InGaZnO$_4$ (amorphous), Zn atom (neighbours O at 1.97, 1.99 and 2.00 Å; H at 1.63 Å; nearest metal Zn at 2.71 Å; 1.63 Å from the defect) at an O vacancy holding two H (charge +1; as two H on metals; the missing O was bonded to 1 Ga and 3 Zn; nearest metals Zn at 1.8 Å, Zn at 1.9 Å, Zn at 2.6 Å, Ga at 3.1 Å and In at 3.4 Å)
functional: HSE06 on r2SCAN geometries
remark: a learned potential made the glass; the structure isn't a minimum in HSE06; this form is never the stable one in HSE06
net s spin on the atom (in its PAW sphere): 0.009 electrons
net p spin on the atom (in its PAW sphere): 0.013 electrons
net d spin on the atom (in its PAW sphere): 0.004 electrons

In-Ga-Zn oxide (amorphous, 1:3:2 metal atomic ratio), O atom (neighbours Ga at 1.90 Å (which has 3 O), Ga at 2.14 Å (5 O), In at 2.20 Å (5 O), In at 2.21 Å (5 O); 2.29 Å from the defect) at an O vacancy (charge +1; the missing O was bonded to 1 In, 1 Ga and 2 Zn; nearest metals Ga at 1.6 Å, Zn at 1.9 Å, Zn at 2.3 Å, In at 2.7 Å and Ga at 3.5 Å)
functional: LAK on r2SCAN geometries
remark: a learned potential made the glass; this form is never the stable one in HSE06
net s spin on the atom (in its PAW sphere): 0.005 electrons
net p spin on the atom (in its PAW sphere): 0.052 electrons